{"compound": "tetragonal ZrPd₉Au₂", "space_group": "#123", "system": "Au-site Ag (Ag_Au), 1 of 4 replaced", "method": "r²SCAN+SOC", "density of electronic states g(E) within roughly 0.4 eV on either side of the Fermi level [states/eV per atom]": 0.791}
{"compound": "tetragonal Ba₂MgZn₃Si₄", "space_group": "#115", "system": "Ba-site K (K_Ba), 1 of 8 replaced", "method": "HSE", "energy of substitution [eV]": 2.0}
{"compound": "Fe3Ni2", "space_group": "Pmna", "method": "r²SCAN", "density of electronic states g(E) within roughly 0.2 eV on either side of the Fermi level [states/eV per atom]": 0.648, "spin polarization near the Fermi level [%]": -58.18, "max. atomic spin moment m_s [Bohr magnetons]": 2.934, "expt.": "Fe0.6Ni0.4 (alloy, Fm-3m): ordered moment 2.44 μB (polycrystal, for Fe, 298 K, disordered, neutron scattering)"}
{"compound": "trigonal V₂WMoS₈", "space_group": "#156", "system": "neutral interstitial vanadium, 36-atom supercell, elemental reference states", "method": "PET-OMat-S (machine-learned potential)", "remark": "doubtful: it includes the strain energy of another functional's geometry", "formation enthalpy [eV]": -1.0}
{"compound": "tetragonal Pt₃Au(110) surface", "space_group": "#123", "system": "d_slab = 5.9 Å", "method": "HSE", "calculated energy band gap [eV]": 0.0}
{"compound": "rhombohedral Au₁₂InSi", "space_group": "#148", "method": "GGA-PBEsol", "mass density [g/cc]": 17.18, "⟨d_NN⟩ [Å]": 2.642, "unit-cell parameter a [Å]": 11.86, "lattice parameter c [Å]": 5.965, "Si–neighbour distance averaged over the 8 closest atoms [Å]": 2.605, "In–neighbour distance averaged over the 8 closest atoms [Å]": 2.908}
{"compound": "AlB2-type TiB₂", "system": "Ti-site Ca (Ca_Ti), 1 of 8 replaced", "method": "HSEsol", "density of electronic states g(E) within roughly 0.4 eV on either side of the Fermi level [states/eV per atom]": 0.138}
{"compound": "orthorhombic CdZn₄Se₃Te₂", "space_group": "#44", "method": "N12-SX", "calculated energy band gap [eV]": 1.9}
{"compound": "orthorhombic MoRh₂(001) surface", "space_group": "#62", "system": "d_slab = 4.1 Å", "method": "r²SCAN+SOC", "density of electronic states g(E) within roughly 0.2 eV on either side of the Fermi level [states/eV per atom]": 0.959}
{"compound": "tetragonal MgZn₂Se₃", "space_group": "#119", "method": "r²SCAN", "m_h* (harmonic average over directions) [m_0]": 0.371}
{"compound": "tetragonal Ba₅Ca", "space_group": "#123", "system": "neutral interstitial Ca (Caᵢ), 24-site supercell, μ_Ca at the Ca-rich limit", "method": "r²SCAN+SOC", "remark": "doubtful: it includes the strain energy of another functional's geometry", "formation enthalpy [eV]": 1.4}
{"compound": "tetragonal RbMg₄P₂As", "space_group": "#123", "system": "neutral Rb vacancy defect (Vac_Rb), 32-atom supercell", "method": "r²SCAN", "calculated maximum bandgap in the neighbourhood of the Fermi energy [eV]": 1.602, "calculated electronic gap between occupied and empty levels [eV]": 0.000}
{"compound": "hexagonal HfTiSi", "space_group": "#189", "method": "PET-OMat-S (machine-learned potential)", "atomic volume [Å³ per atom]": 17}
{"compound": "In4GaAs5", "space_group": "I-4", "system": "(100) surface, 4.7 Å film", "method": "WC", "remark": "doubtful: it includes the strain energy of another functional's geometry", "surface energy γ [J m⁻²]": 0.9}
{"compound": "monoclinic Pt₈Ag₃PdGe₄", "space_group": "#8", "method": "PET-OMAD-S (machine-learned potential)", "incompressibility [GPa]": 168}
{"compound": "monoclinic LaYSi₂O₇", "space_group": "#5", "method": "GGA-PBEsol", "remark": "doubtful", "m_h* (harmonic average over directions) [m_0]": 2.426}
{"compound": "trigonal TiSi₃O₈", "space_group": "#143", "system": "Si-site B (B_Si) (site 2 of 3), 1 of 9 replaced", "method": "LDA", "calculated maximum bandgap in the neighbourhood of the Fermi energy [eV]": 3.754, "calculated electronic gap between occupied and empty levels [eV]": 0.000}
{"compound": "InSnBi", "system": "thin (100)-oriented layer, thickness ~9 Å, Tl replacing the outermost In atoms", "method": "GAM", "E_vac − E_F [eV]": 3.8}
{"compound": "orthorhombic HfNbTi₂O₈", "space_group": "#25", "system": "O-site F (F_O) (site 8 of 8), 1 of 16 replaced", "method": "HSE", "density of electronic states g(E) within roughly 0.4 eV on either side of the Fermi level [states/eV per atom]": 0.133}
{"compound": "tetragonal LuBi₂O₄At", "space_group": "#123", "system": "Bi-site Mg (Mg_Bi), 1 of 8 replaced", "method": "GGA-PBEsol", "remark": "doubtful", "net μ_spin per cell [Bohr magnetons]": 0.333, "max. atomic spin moment m_s [Bohr magnetons]": 0.082}
{"compound": "trigonal MgSc₃In₂(101̄0) surface", "space_group": "#164", "system": "d_slab = 12.9 Å", "method": "PET-OMAD-S (machine-learned potential)", "surface energy γ [J m⁻²]": 1.2}
{"compound": "SrRhCoSi2", "space_group": "I-4m2", "system": "(100) surface, 6.0 Å film", "method": "HISS", "E_vac − E_F [eV]": 3.6}
{"compound": "hexagonal SrAgBi", "space_group": "#186", "method": "MACE-MPA-0 (machine-learned potential)", "enthalpy of formation [eV/atom]": -0.6}
{"compound": "wurtzite AlN", "space_group": "P63mc", "system": "Ge substituting for N, 1 in 24", "method": "HSE", "remark": "doubtful: it includes the strain energy of another functional's geometry", "energy of substitution [eV]": 8.9}